Simulation summary

## ZrTiPd (Amm2), (001) surface, slab: large
RPBE results
OH adsorption energy using the revised PBE functional of Hammer, Hansen and Nørskov: -2.421 eV

## MgIr2B2 (Fddd), (111) surface
RPBE results
OH adsorption energy using the revised PBE functional of Hammer, Hansen and Nørskov: -0.69 eV
OOH adsorption energy using the revised PBE functional of Hammer, Hansen and Nørskov: 2.88 eV
ΔE_OH* − ΔE_OOH* calculated with RPBE: -3.571 eV

## CoRuO4 (Cmmm), (100) surface
RPBE results
OH adsorption energy using the revised PBE functional of Hammer, Hansen and Nørskov: 0.94 eV
OOH adsorption energy using the revised PBE functional of Hammer, Hansen and Nørskov: 3.86 eV
ΔE_OH* − ΔE_OOH* calculated with RPBE: -2.914 eV